Computed values

| Crystal | System | Method | Remark | Result |
|---|---|---|---|---|
| AlHCl₂ on the (001) face of Al/Cu-terminated η2-CuAl in the b < c < a setting | - | rev-vdW-DF2 | - | change in zero-point vibrational energy (ZPVE) upon adsorption 0.02 eV; q_Bader(ads) -0.42 e; ΔΦ upon adsorption (1 adsorbate per 1.23 nm²) 0.41 eV; maximum harmonic vibrational wavenumber of the adsorbate 1875 1/cm |
| CH₃OH on Al-terminated ZrAl₃(110) with the ZrAl₃-type (D0₂₃) structure | - | rev-vdW-DF2 | - | change in zero-point vibrational energy (ZPVE) upon adsorption 0.05 eV; q_Bader(ads) -0.14 e; ΔΦ upon adsorption (1 adsorbate per 1.47 nm²) -0.47 eV; maximum harmonic vibrational wavenumber of the adsorbate 3377 1/cm |
| CH3CH2CH3 adsorbed on Co/Si-terminated CoSi2(110) | - | rev-vdW-DF2 | - | change in zero-point vibrational energy (ZPVE) upon adsorption -0.01 eV; q_Bader(ads) -0.01 e; ΔΦ upon adsorption (1 adsorbate per 1.21 nm²) -0.30 eV; maximum harmonic vibrational wavenumber of the adsorbate 3000 1/cm |
| AlH2Cp adsorbed on Al-terminated Ni2Al3(10-11) | - | rev-vdW-DF2 | an adsorbate's ring lies on the surface, and has nearly left its metal | change in zero-point vibrational energy (ZPVE) upon adsorption -0.02 eV; q_Bader(ads) -2.92 e; ΔΦ upon adsorption (1 adsorbate per 1.21 nm²) 0.11 eV; maximum harmonic vibrational wavenumber of the adsorbate 2948 1/cm |
| CO adsorbed on Si-terminated ZrSi2(021) (axes c < a < b) | - | rev-vdW-DF2 | - | change in zero-point vibrational energy (ZPVE) upon adsorption 0.06 eV; q_Bader(ads) -0.35 e; ΔΦ upon adsorption (1 adsorbate per 0.92 nm²) 0.13 eV; maximum harmonic vibrational wavenumber of the adsorbate 1959 1/cm |
| NiCl₂/Ni(111) adsorption system | - | rev-vdW-DF2 | - | change in zero-point vibrational energy (ZPVE) upon adsorption 0.02 eV; q_Bader(ads) -0.54 e; ΔΦ upon adsorption (1 adsorbate per 0.85 nm²) -0.09 eV; maximum harmonic vibrational wavenumber of the adsorbate 341 1/cm |
| Al/Ru-terminated RuAl(110) with adsorbed CO₂ | - | rev-vdW-DF2 | - | change in zero-point vibrational energy (ZPVE) upon adsorption -0.02 eV; q_Bader(ads) -1.02 e; ΔΦ upon adsorption (1 adsorbate per 1.01 nm²) 0.63 eV; maximum harmonic vibrational wavenumber of the adsorbate 1633 1/cm |
| CHCCHCO/Rh(100) adsorption system | - | rev-vdW-DF2 | - | change in zero-point vibrational energy (ZPVE) upon adsorption 0.02 eV; q_Bader(ads) -0.60 e; ΔΦ upon adsorption (1 adsorbate per 1.16 nm²) -0.06 eV; maximum harmonic vibrational wavenumber of the adsorbate 3007 1/cm |
| MeCpH adsorbed on Hf/N-terminated HfN(100) | MeCpH: 1-methylcyclopentadiene | rev-vdW-DF2 | - | change in zero-point vibrational energy (ZPVE) upon adsorption -0.04 eV; q_Bader(ads) -1.20 e; ΔΦ upon adsorption (1 adsorbate per 1.03 nm²) 0.39 eV; maximum harmonic vibrational wavenumber of the adsorbate 3059 1/cm |
| Al(dmap)I2 adsorbed on Al/Cu-terminated θ-CuAl2(101) | dmap: 1-dimethylamino-2-propoxide | rev-vdW-DF2 | some starts fell apart, so it may be short-lived | change in zero-point vibrational energy (ZPVE) upon adsorption -0.01 eV; q_Bader(ads) -0.52 e; ΔΦ upon adsorption (1 adsorbate per 1.88 nm²) -0.52 eV; maximum harmonic vibrational wavenumber of the adsorbate 3031 1/cm |